DFT results

Compound	Case	Functional	Remark	Result
the reaction N2H4* → 2 NH2* on Mo(110) precovered with 1.7 (Cp) per nm²	1.75 nm² cell	harmonic transition-state theory on RPBE//rev-vdW-DF2	-	log10 of the forward rate coefficient in s⁻¹ at 200 °C 11.9; log10 of the forward rate coefficient in s⁻¹ at 300 °C 12.2; log10 of the forward rate coefficient in s⁻¹ at 400 °C 12.4; log10 of the reverse reaction rate per site in s⁻¹ at unit coverages and 300 °C -12.0
the reaction Co(CO)2* → Co(CO)* + CO* on Si-terminated CoSi2(111)	-	harmonic transition-state theory on optB88-vdW//rev-vdW-DF2	the same calculation in rev-vdW-DF2 missed its lab check on barriers	log10 of the forward rate coefficient in s⁻¹ at 200 °C 12.3; log10 of the forward rate coefficient in s⁻¹ at 300 °C 12.4; log10 of the forward rate coefficient in s⁻¹ at 400 °C 12.4; log10 of the reverse reaction rate per site in s⁻¹ at unit coverages and 300 °C 8.3
the reaction AlCl2F* → AlClF* + Cl* on Al/Ni-terminated NiAl(110)	-	harmonic transition-state theory on r2SCAN+rVV10//rev-vdW-DF2	the same calculation in rev-vdW-DF2 missed its lab check on barriers	log10 of the forward rate coefficient in s⁻¹ at 200 °C 8.9; log10 of the forward rate coefficient in s⁻¹ at 300 °C 9.7; log10 of the forward rate coefficient in s⁻¹ at 400 °C 10.2; log10 of the reverse reaction rate per site in s⁻¹ at unit coverages and 300 °C 10.8; log10 of the reactive sticking coefficient at 300 °C 0.0
splitting of chemisorbed SiHI into adsorbed SiI and a hydrogen adatom on Si-terminated NbSi2(10-12)	-	harmonic transition-state theory on RPBE//rev-vdW-DF2	-	log10 of the forward rate coefficient in s⁻¹ at 200 °C 13.0; log10 of the forward rate coefficient in s⁻¹ at 300 °C 13.1; log10 of the forward rate coefficient in s⁻¹ at 400 °C 13.1
the reaction Mo(N(CH3)2)4* → Mo(CH3NCH2)(N(CH3)2)3* + H* on Si-terminated tetragonal MoSi2(112)	-	harmonic transition-state theory on rev-vdW-DF2	this method missed its lab check on barriers	log10 of the forward rate coefficient in s⁻¹ at 200 °C 1.5; log10 of the forward rate coefficient in s⁻¹ at 300 °C 3.5; log10 of the forward rate coefficient in s⁻¹ at 400 °C 5.0; log10 of the reverse reaction rate per site in s⁻¹ at unit coverages and 300 °C -9.0; log10 of the reactive sticking coefficient at 300 °C -2.0
reaction Ru(cyclo[C(CH2)CHCHCHCH])(MeCp)* → Ru(MeCp)* + cyclo[C(CH2)CHCHCHCH]* on Ru(0001)	-	harmonic transition-state theory on r2SCAN+rVV10//rev-vdW-DF2	the same calculation in rev-vdW-DF2 missed its lab check on barriers	log10 of the forward rate coefficient in s⁻¹ at 200 °C 12.6; log10 of the forward rate coefficient in s⁻¹ at 300 °C 12.7; log10 of the forward rate coefficient in s⁻¹ at 400 °C 12.8; log10 of the reverse reaction rate per site in s⁻¹ at unit coverages and 300 °C 4.0
loss of one H atom from adsorbed CH2C(O)CHCCHCH to the Rh(111) surface, leaving CH2C(O)CHCCHC* and H*	-	harmonic transition-state theory on r2SCAN+rVV10//rev-vdW-DF2	the same calculation in rev-vdW-DF2 missed its lab check on barriers; the slab's lower magnetic state isn't used	log10 of the forward rate coefficient in s⁻¹ at 200 °C 8.7; log10 of the forward rate coefficient in s⁻¹ at 300 °C 9.5; log10 of the forward rate coefficient in s⁻¹ at 400 °C 10.0; log10 of the reverse reaction rate per site in s⁻¹ at unit coverages and 300 °C 8.5
reaction Al(N(CH3)2)(Me-amd)* → Al(Me-amd)* + N(CH3)2* on Al-terminated RuAl(100)	Me-amd: N,N'-dimethylacetamidinate	harmonic transition-state theory on RPBE//rev-vdW-DF2	-	log10 of the forward rate coefficient in s⁻¹ at 200 °C 5.4; log10 of the forward rate coefficient in s⁻¹ at 300 °C 6.9; log10 of the forward rate coefficient in s⁻¹ at 400 °C 8.0; log10 of the reverse reaction rate per site in s⁻¹ at unit coverages and 300 °C 9.4